{"formula": "complex of one sulfur vacancy and 2 hydrogen atoms near the interface of amorphous HfO2 on single-layer MoS2", "case": "1.5 Å from interface 1 in monolayer MoS2", "xc": "r2SCAN+rVV10", "remark": "one site in one model; one charge is only metastable; its depth differs with its charge; the same calculation in HSE06 missed its lab check", "Fermi level at the 0/-1 charge-state crossover, relative to the monolayer MoS2 VBM [eV]": 2.09, "Fermi level at the -1/-2 charge-state crossover, relative to the monolayer MoS2 VBM [eV]": 2.25}
{"formula": "an O vacancy near the interface of amorphous Al2O3 on monolayer MoS2", "case": "6.3 Å into the amorphous Al2O3 from interface 2, at a site bonded to 3 Al", "xc": "HISS", "remark": "one site in one model; one charge is only metastable; includes a wider rearrangement of the stack; not converged with the cell's size; a lower structure may be missing; the same calculation in HSE06 missed its lab check", "Fermi level at the +2/0 charge-state crossover, relative to the monolayer MoS2 VBM [eV]": 3.59}